At the DFT-HSE06 level, Ba3FeBi2O9 [P-3m1] shows a volume of 14.8 Å^3/atom.